First-principles data

compound; case; method; remark; smallest-magnitude principal value of the ⁸⁹Y hyperfine tensor [MHz]; ⁸⁹Y HFC principal value (middle in magnitude) [MHz]; ⁸⁹Y hyperfine A-tensor eigenvalue of largest magnitude [MHz]
bixbyite Y2O3; native oxygen interstitial complexed with substitutional zirconium on the yttrium site, charge 0, spin 1/2, on the Y site with 6 O at a mean 2.28 Å, about C1 symmetry, nucleus: Y with 7 O at 2.23 to 2.52 Å, 2.52 Å from the atom with the most spin; HSE06; "this charge is never the stable one; the isotropic part lacks core polarization"; 1.02; 1.05; -3.18